First-principles data

## monoclinic RbAg2PS2Se2 (C2), V_S^0 defect, vs. pure elements, 32 atoms/cell
PET-OMat-S+D3(BJ) (machine-learned potential) results
E_f: 1.57 eV

## RuCoNi2Al4 (P4/mmm), neutral Al vacancy, 32-atom cell, from the pure elements
SevenNet-l3i5 (machine-learned potential) results
E_f: 2.78 eV